formula & space group & case & theory & remark & result \\
\hline
BiSnPt2 & Pmmn & - & PBEsol & - & softest optical mode frequency at q = 0 (negative if unstable) 45.34 cm^-1 \\
MoCrSr4O8 & Cmmm & - & v2-sregTM & - & net magnetization 0.25 μB per atom \\
ThCsS2F & P2_1/m & - & PET-MAD-S 1.6 (machine-learned potential) & - & Voigt–Reuss–Hill shear modulus 10.77 GPa; aggregate Young's modulus Y (VRH) 28.12 GPa; Poisson's ratio from the Hill-averaged bulk and shear moduli 0.305; polycrystalline longitudinal elastic wave velocity v_l 2.874 km s⁻¹; isotropic aggregate V_S 1.521 km s⁻¹; θ_D from the mean sound velocity 159.5 K \\
AuLaBaTe3 & P2_1/m & neutral Te monovacancy (next to 3 Au, 2 Ba and 1 La), relative to the pure elements, supercell of 24 atoms & PET-OMat-S (machine-learned potential) & - & formation enthalpy 1.69 eV \\
Ni3NbTi4Ge4 & Pm & substitutional Au impurity at the Ni site (3-fold site), 1 out of 6 & HSE06 & - & electronic DOS in a window of about ±0.4 eV centered on the Fermi energy 0.468 states/eV per atom \\
Ti4SbN2S(11-20) surface & P-6m2 & 6.4-Å-thick slab & PET-MAD-S 1.6 (machine-learned potential) & - & surface energy per unit area 1.59 J m-2 \\
PtVNb14 & P4/mmm & substitutional Mo impurity at the Nb site (site 1 of 5), 1 out of 28 & r²SCAN & - & energy of substitution -0.23 eV \\
Ni4Pd4Pt & I4/mmm & neutral Ni monovacancy, 27-atom simulation cell & HSE06 & doubtful: the run may have ended in a false, metastable or unconverged electronic or spin state & electronic DOS in a window of about ±0.4 eV centered on the Fermi energy 0.359 states/eV per atom; spin polarization around the Fermi energy -42.88 %; total spin moment m_s of the cell 16.3 Bohr magnetons; max. atomic spin moment m_s 1.461 Bohr magnetons \\